With TASK on r2SCAN+rVV10 geometries, we obtain for 2H-MoSe₂ (P63/mmc) substitutionally doped with arsenic to 5.0×10²⁰ cm⁻³ (1.56% of the selenium sites) (bulk layered compound, periodic impurities in the neutral charge state, lattice vectors from r2SCAN+rVV10 before doping, SOC off) (remark: the same calculation in HSE06 missed its lab check) a calculated band gap change of the undoped host at the same hole concentration in a jellium background of 0.005 eV.